DFT results

| Compound | System | Functional | Remark | Initial-state average ICOHP of the back bonds to Zn left unbroken, for surface O that gains 1 added H neighbors [eV] |
|---|---|---|---|---|
| a rearranged form of fluorinated wurtzite ZnO(10-10), with F, after adsorbing 3.0 HF per nm² | 1.34 nm² cell | r2SCAN+rVV10 | a rebuilt layer, which a real surface needn't reach; from a provisional projection | -2.03 |